Calculated properties

According to DFT (r2SCAN), the C-N interstitial pair in Ir [Fm-3m, cubic] (108 atoms in the defect-free supercell) has a C-N distance (in the most stable configuration found) of 4.19 Å.
According to ωB97X-D3(BJ), the TS for the gas-phase reaction of HN(CH3)2 with Si(OCH3)(OSiH3)3 to give Si(OH)(OSiH3)3 and N(CH3)3 (singlet path; second reactant: a molecular model of a methoxy group; surface modeled: silica) has a C-N distance (forming bond) of 2.09 Å and a C-N Mayer bond order (forming bond) of 0.41.